- 3C-GaP, Cl_P, total magnetic moment 1 μB for q = +1 and 0 μB for q = 0: HISS (remark: one charge is never the lowest (negative U); such values missed their lab check) relaxation energy in charge state +1, from the equilibrium geometry of charge state 0 1.58 eV, relaxation energy in charge state 0, from the equilibrium geometry of charge state +1 0.53 eV
- rutile SnO2 [#136], Mn_Sn, charge 0, spin 3/2, about D2h symmetry, nucleus: O with 3 Sn at 2.06 to 2.08 Å, 4.62 Å from the atom with the most spin, mean of 2 alike: PBEsol on HSE06 geometries isotropic ¹⁷O HFCC 0.28 MHz, ¹⁷O anisotropic hfi parameter (A∥ − a)/2 0.23 MHz, ¹⁷O CQ 6.71 MHz, spin-up minus spin-down electron count in the atom's Voronoi cell -0.003 electrons
- α-GaN, Li_Ga–Si_Ga, charge 0, spin 1/2, about Cs symmetry, nucleus: Ga with 4 N at 1.95 Å, 4.37 Å from the atom with the most spin, mean of 2 alike: PBEsol on HSE06 geometries (remark: the isotropic part lacks core polarization) ⁶⁹Ga isotropic hyperfine coupling -8.94 MHz, b(⁶⁹Ga) (axial hf term, A∥ = a + 2b) 0.99 MHz
- amorphous Al2O3 film on amorphous InGa3Zn2O8, added S atom (bonded to 1 O at 1.67 Å, 1 Al at 2.32 Å, 1 Zn at 2.55 Å and 1 In at 2.64 Å; 1.4 Å into the amorphous InGa3Zn2O8 from the interface) at an O vacancy with added S (charge +2; 1.4 Å into the amorphous InGa3Zn2O8 from the interface) in a stack: HSE (remark: one small model of the interface; includes a wider rearrangement of the stack; an unsure alignment; atoms move off their sites) IAO-derived net atomic charge q(S) in the ground state 0.13 e
- zinc-blende InP [F-43m], S on P's site next to interstitial H, charge 0, C3v symmetry: RPBE at r²SCAN's lattice (remark: the structure may be metastable in r2SCAN) H–In bond length at the defect (64-site supercell, single k-point) 1.906 Å, ⟨d(S–In)⟩ (defect S, 3 neighbors, 64-site cell, 1 k-point) 2.593 Å
- PF3-precovered Ru(0001) (2.9 PF3 per nm²) with adsorbed CH2CH2I, periodic surface cell of 1.02 square nanometres: optB88-vdW//rev-vdW-DF2 (remark: the same calculation in rev-vdW-DF2 missed its lab check on clean surfaces; an adsorbed state may be short-lived) formation energy E_f with respect to gaseous CH4, HI and H2 0.23 eV
- amorphous indium gallium zinc oxide with an atomic ratio of In:Ga:Zn = 5:1:3, Ga atom (bonded to 4 O; 3.26 Å from the defect) at an O vacancy holding one H (charge +1; as H on metal; the missing O was bonded to 2 In and 2 Zn; nearest metals Zn at 1.9 Å, Zn at 2.0 Å, In at 2.2 Å, In at 2.4 Å and Ga at 3.3 Å): HSE06 on r²SCAN geometries (remark: such values missed their lab check; a learned potential made the glass; the sign means little, as η is near 1) quadrupole interaction constant C_Q of the ⁷¹Ga nucleus 22.1 MHz
- Re [#194], unsupported (0001) film with a thickness of 0.45 nm, made, 2-atomic-layer film with current flowing along [1-100] at 300 K: PBEsol + non-self-consistent spin-orbit coupling on rescaled r²SCAN geometries (remark: not checked against measurements) conductance per unit width in the ballistic limit (Fermi energy shifted by -0.2 eV) 7.32 G₀/nm, conductance per unit width in the ballistic limit (Fermi energy shifted by -0.1 eV) 7.12 G₀/nm, conductance per unit width in the ballistic limit (Fermi energy shifted by +0.1 eV) 8.77 G₀/nm, conductance per unit width in the ballistic limit (Fermi energy shifted by +0.2 eV) 8.03 G₀/nm
- h-BN [#194], Al_B–C_B, at the measured lattice, charge 0, spin 1/2, about C1 symmetry, nucleus: B with 3 N at 1.45 Å, 2.48 Å from the atom with the most spin: r²SCAN on HSE06 geometries (remark: in a test radical the isotropic part was over 25% off the all-electron value) isotropic component of the boron-11 hyperfine interaction 3.58 MHz, ¹¹B anisotropic hyperfine constant b (A∥ = a + 2b) 1.61 MHz
- MoP [P-6m2], F migration by the interstitial mechanism, in the slowest direction, within the (001) plane: r²SCAN + harmonic transition-state theory (remark: not checked against measurements) log10 diffusivity (m²/s, T = 100 °C) -41.2, log10 diffusivity (m²/s, T = 400 °C) -25.4, log10 diffusivity (m²/s, T = 800 °C) -18.0, effective activation energy of diffusivity, −kB d(ln D)/d(1/T), at 400 °C 2.64 eV, log10 of the diffusion pre-exponential factor D0 (m²/s) at 400 °C -5.6
- sapphire (Al2O3), C_O–Zr_Al, charge +1, atom: C with 1 O at 1.71 Å, 3 Al at 1.97 to 2.03 Å and 1 Zr at 2.16 Å, part of the defect: PBEsol ΔSCF on r²SCAN geometries (remark: such values missed their lab check; less sure, as charge may have moved towards the hole) C 1s core-level shift with respect to C_Al in the +1 charge state -7.69 eV
- interstitial Au in amorphous SiO2, q = -1, EF = Eg/2 above the VBM, average of the lowest-energy sites of all cells: HSE06 on r²SCAN geometries (remark: not checked against measurements; a learned potential made the glass) solution energy with a gas-phase Au atom as reference 1.43 eV